First-principles data

1. Zr2PSe2 (space group C2/m): r²SCAN+D3(BJ) DOS within ~0.4 eV of E_F 0.305 states/eV per atom, maximum zone-centre vibrational frequency of the computational cell 377.5 cm-1
2. Al2HfN2 (space group C2/m): DFT-r2SCAN DOS within ~0.4 eV of E_F 0.280 states/eV per atom
3. Ba2Sr3Pd (space group C2/m): r²SCAN+SOC DOS within ~0.4 eV of E_F 0.974 states/eV per atom
4. CdZn2OTe2 (space group Imm2): AM05 DOS within ~0.4 eV of E_F 0.076 states/eV per atom